First-principles data

Task: estimate the r2SCAN meta-GGA result for Zn3As2 (Cmmm).
Answer: density 5.68 g/cm³, energy above competing phases 38 meV/atom, cohesive energy 2.21 eV/atom and states at Fermi level 0.05 per eV per atom
As measured, Zn3As2 (tetragonal) has a density of 5.528 g/cm³.

Q: What does HSE06 hybrid DFT give for Ag2PdPtS4 (Pbam)?
A: The formation energy is -0.3 eV per atom.

Task: estimate the r2SCAN meta-GGA result for AlSnF5 (100) (No. 19).
Answer: ionization energy 6.8 eV

Q: What does Boltzmann equation in r2SCAN+U give for KMn2FeO6 (No. 63) (temperature: 300)?
A: The mean width of the phonons, as a share of their frequency, in r2SCAN+U at 300 K is 1.3 % and the share of the lattice thermal conductivity that is tunnelling between modes at 300 K by the Boltzmann equation in r2SCAN+U is 3.03 %.

Q: What does linear response in r2SCAN give for inverse perovskite Sc3InN?
A: The electron-phonon coupling λ is 0.17.

Task: estimate the SCAN result for barium yttrium oxide (No. 62).
Answer: magnetic moment 0.0 μB per atom

Q: What does r2SCAN+rVV10 give for LiIn3Ta2O6 (P63/mcm)?
A: The bulk modulus is 75 GPa.

Task: estimate the r2SCAN+rVV10 result for NaAlAs4 (101) (No. 62).
Answer: surface energy 0.8 J/m²